DFT results

## Sc2PS in #166
PBEsol results
atomic volume: 17.6 Å^3/atom

## copper tantalum oxide Cu2Ta4O11 in #4
r2SCAN+U results
atomic volume: 12.3 Å^3/atom

## NaCuB3Se in I4/mmm, (001) surface
r2SCAN results
surface energy γ: 0.39 J m⁻²

## barium nickelate (BaNiO3) in #194, temperature: 300, grain: 50
Boltzmann equation in PET-MAD, on a structure that the potential relaxed and DFT didn't results
mean phonon thermal conductivity κ_ph at 300 K and 50 nm grain size from the Boltzmann transport equation with a machine-learned interatomic potential: 11.92 W/mK